Calculated properties

compound; space group; system; functional; result
silicon diselenide; Fdd2; -; DFT (PBEsol); minimum optical phonon frequency ω_min at the Γ point (imaginary modes negative) 24.46 cm⁻¹
Ba2GeS4; P21/m; -; hybrid DFT (HSE06); minimum optical phonon frequency ω_min at the Γ point (imaginary modes negative) 37.81 cm⁻¹
In₄P₃As; P3m1; +2.4% uniaxial strain parallel to [0001]; hybrid DFT (HSE06); minimum optical phonon frequency ω_min at the Γ point (imaginary modes negative) 42.79 cm⁻¹
Hf₂PtNiGe₂; P4̄m2; -; DFT (r2SCAN); "minimum optical phonon frequency ω_min at the Γ point (imaginary modes negative) 108.4 cm⁻¹; orientation-averaged phonon thermal conductivity at room temperature 12.42 W m⁻¹ K⁻¹; lattice contribution to the thermal conductivity normal to the c axis at room temperature 13.08 W m⁻¹ K⁻¹; c-axis lattice thermal conductivity at room temperature 11.12 W m⁻¹ K⁻¹; Tr(κL)/3 at room temperature with zero isotopic mass variance 12.71 W m⁻¹ K⁻¹"
SrMgPdGe2; I-4m2; -; hybrid DFT (HSE06); minimum optical phonon frequency ω_min at the Γ point (imaginary modes negative) 88.02 cm⁻¹
Al₇P₂As₃Sb₂; R3m; -; PET-OMAD-S+D3(BJ) (machine-learned potential); "minimum optical phonon frequency ω_min at the Γ point (imaginary modes negative) 34.31 cm⁻¹; orientation-averaged phonon thermal conductivity at room temperature 18.93 W m⁻¹ K⁻¹; lattice contribution to the thermal conductivity normal to the c axis at room temperature 22.57 W m⁻¹ K⁻¹; c-axis lattice thermal conductivity at room temperature 11.65 W m⁻¹ K⁻¹; Tr(κL)/3 at room temperature with zero isotopic mass variance 19.07 W m⁻¹ K⁻¹"
BaInAlGe2; P3m1; -; MACE-MPA-0 (machine-learned potential); minimum optical phonon frequency ω_min at the Γ point (imaginary modes negative) 52.63 cm⁻¹
SrPt2Hg3; P6/mmm; -; DFT (r2SCAN); minimum optical phonon frequency ω_min at the Γ point (imaginary modes negative) 10.27 cm⁻¹